Relaxed structures from a DFT study of N at the Σ9 (114)[1-10] symmetric tilt grain boundary in fcc Ir

They can include metastable forms and reference structures, such as a clean host or a free molecule. Learned potentials proposed many of the starting structures, and made any amorphous part.

A bicrystal and its third vector (Ir200N), relaxed in r2SCAN:
201
Lattice="10.8752 0 0.0001 5.4376 11.5349 -0.0035 0.0001 -0.0071 23.3162" pbc="T T T"
Ir 4.759 9.448 0.511
Ir 10.195 9.448 0.511
Ir 7.477 9.454 0.509
Ir 12.915 9.451 0.514
Ir 3.4 4.566 0.562
Ir 6.118 4.565 0.561
Ir 8.836 4.565 0.561
Ir 11.555 4.566 0.562
Ir 0.679 0.222 0.772
Ir 3.4 0.222 0.772
Ir 6.117 0.222 0.77
Ir 8.837 0.222 0.77
Ir 6.118 7.227 1.707
Ir 8.837 7.227 1.707
Ir 11.557 7.225 1.707
Ir 14.273 7.225 1.707
Ir 2.04 2.495 1.79
Ir 4.758 2.493 1.789
Ir 7.477 2.497 1.792
Ir 10.196 2.493 1.789
Ir 6.118 9.691 2.72
Ir 8.837 9.691 2.72
Ir 11.555 9.691 2.72
Ir 14.275 9.691 2.72
Ir 4.759 5.182 2.881
Ir 7.477 5.185 2.882
Ir 10.196 5.182 2.881
Ir 12.915 5.178 2.881
Ir 0.681 0.716 3.383
Ir 3.398 0.716 3.383
Ir 6.118 0.715 3.383
Ir 8.836 0.715 3.383
Ir 4.76 7.767 3.962
Ir 7.477 7.77 3.962
Ir 10.194 7.767 3.962
Ir 12.915 7.764 3.961
Ir 3.4 3.268 4.185
Ir 6.118 3.268 4.183
Ir 8.836 3.268 4.183
Ir 11.555 3.268 4.185
Ir 7.477 10.381 4.889
Ir 10.201 10.377 4.879
Ir 12.915 10.379 4.889
Ir 15.629 10.377 4.879
Ir 3.401 5.841 5.204
Ir 6.12 5.841 5.207
Ir 8.835 5.841 5.207
Ir 11.554 5.841 5.204
Ir 2.04 1.368 5.623
Ir 4.758 1.363 5.626
Ir 7.477 1.364 5.62
Ir 10.197 1.363 5.626
Ir 6.118 8.448 6.21
Ir 8.837 8.448 6.211
Ir 11.557 8.441 6.208
Ir 14.273 8.441 6.208
Ir 2.04 3.895 6.463
Ir 4.761 3.894 6.463
Ir 7.477 3.887 6.46
Ir 10.193 3.894 6.463
Ir 6.116 10.978 7.131
Ir 8.838 10.978 7.131
Ir 11.556 10.965 7.134
Ir 14.273 10.965 7.134
Ir 4.763 6.527 7.49
Ir 7.477 6.532 7.496
Ir 10.192 6.527 7.49
Ir 12.915 6.523 7.489
Ir 6.121 1.943 7.907
Ir 8.833 1.943 7.907
Ir 3.411 1.965 7.899
Ir 11.543 1.966 7.899
Ir 4.756 9.043 8.521
Ir 7.477 9.049 8.522
Ir 10.199 9.043 8.521
Ir 12.915 9.036 8.52
Ir 3.404 4.589 8.63
Ir 6.123 4.586 8.637
Ir 8.832 4.586 8.637
Ir 11.551 4.589 8.63
Ir 2.039 0.028 9.404
Ir 4.768 0.082 9.437
Ir 7.477 0.084 9.446
Ir 10.186 0.082 9.437
Ir 3.402 7.129 9.841
Ir 6.119 7.115 9.835
Ir 8.836 7.115 9.835
Ir 11.552 7.129 9.841
Ir 4.779 2.746 10.015
Ir 7.477 2.73 10.025
Ir 10.176 2.746 10.016
Ir 2.04 2.833 10.033
Ir 6.103 9.661 10.796
Ir 8.852 9.661 10.797
Ir 11.56 9.691 10.78
Ir 14.269 9.691 10.78
N 2.042 1.041 11.174
Ir 6.122 4.837 11.197
Ir 8.833 4.836 11.197
Ir 3.403 4.872 11.191
Ir 11.552 4.872 11.191
Ir 3.454 2.086 12.18
Ir 6.123 2.074 12.167
Ir 8.832 2.074 12.167
Ir 11.501 2.082 12.179
Ir 4.763 6.949 12.231
Ir 10.192 6.949 12.231
Ir 7.477 6.968 12.212
Ir 12.915 6.989 12.218
Ir 12.915 11.306 12.43
Ir 10.229 11.264 12.455
Ir 15.6 11.263 12.456
Ir 7.477 11.113 12.579
Ir 2.04 4.314 13.368
Ir 4.757 4.297 13.355
Ir 7.478 4.3 13.366
Ir 10.198 4.297 13.355
Ir 6.113 8.991 13.51
Ir 8.842 8.991 13.511
Ir 11.555 9.019 13.474
Ir 14.275 9.018 13.475
Ir 2.04 1.835 14.406
Ir 4.758 1.822 14.379
Ir 7.478 1.828 14.385
Ir 10.198 1.822 14.379
Ir 3.399 6.341 14.542
Ir 11.556 6.341 14.543
Ir 6.124 6.351 14.549
Ir 8.831 6.351 14.549
Ir 7.477 10.819 15.123
Ir 10.201 10.807 15.068
Ir 12.915 10.807 15.052
Ir 15.629 10.807 15.068
Ir 3.403 3.761 15.621
Ir 6.118 3.753 15.622
Ir 8.837 3.753 15.621
Ir 11.552 3.761 15.621
Ir 4.753 8.252 15.862
Ir 7.477 8.251 15.878
Ir 10.202 8.252 15.862
Ir 12.915 8.252 15.858
Ir 0.678 1.147 16.564
Ir 3.402 1.147 16.564
Ir 6.122 1.144 16.561
Ir 8.833 1.144 16.561
Ir 4.758 5.681 16.87
Ir 7.477 5.675 16.871
Ir 10.196 5.681 16.87
Ir 12.915 5.681 16.869
Ir 6.113 10.155 17.312
Ir 8.842 10.155 17.312
Ir 11.558 10.153 17.298
Ir 14.272 10.153 17.298
Ir 2.04 3.083 17.877
Ir 4.76 3.083 17.876
Ir 7.477 3.083 17.874
Ir 10.194 3.083 17.876
Ir 6.117 7.626 18.14
Ir 8.838 7.626 18.14
Ir 11.556 7.624 18.136
Ir 14.274 7.624 18.136
Ir 2.04 0.553 18.815
Ir 4.76 0.554 18.813
Ir 7.477 0.553 18.821
Ir 10.195 0.554 18.813
Ir 3.4 5.004 19.157
Ir 6.118 5.006 19.159
Ir 8.837 5.006 19.159
Ir 11.555 5.004 19.157
Ir 4.755 9.57 19.584
Ir 7.477 9.57 19.585
Ir 10.2 9.57 19.584
Ir 12.915 9.567 19.58
Ir 3.399 2.479 20.189
Ir 6.118 2.482 20.189
Ir 8.836 2.482 20.189
Ir 11.556 2.479 20.189
Ir 4.756 6.94 20.313
Ir 7.477 6.941 20.314
Ir 10.198 6.94 20.313
Ir 12.915 6.939 20.314
Ir 6.118 11.429 21.121
Ir 8.837 11.429 21.121
Ir 11.557 11.43 21.122
Ir 14.273 11.43 21.122
Ir 4.758 4.397 21.504
Ir 7.477 4.398 21.504
Ir 10.197 4.397 21.504
Ir 12.915 4.394 21.505
Ir 6.116 8.788 21.696
Ir 8.838 8.788 21.696
Ir 11.557 8.786 21.697
Ir 14.273 8.786 21.697
Ir 2.04 1.821 22.441
Ir 4.759 1.822 22.441
Ir 7.477 1.825 22.442
Ir 10.196 1.822 22.441
Ir 4.759 6.677 22.862
Ir 7.477 6.678 22.862
Ir 10.196 6.677 22.862
Ir 12.915 6.677 22.862
